Simulation summary

With HSE06, we obtain for trigonal Pt3S4Se2 [P3m1] a calculated Eg^dir of 1.327 eV. Calculations on tetragonal Hf2ZrIn [P4/mmm] with r²SCAN (remark: without LO-TO splitting) yield a top zone-centre optical mode of 170 1/cm. With r2SCAN+D3(BJ)-ATM, we obtain for BaLa3Pd [I4mm] a V/N of 38.3 Å³ per atom. With DD-RSH-CAM+SOC, we obtain for tetragonal ordered MgSe0.25Te0.75 [I-42m] ((001)-plane biaxial strain: -1.6%) a calculated band gap Eg of 3.43 eV.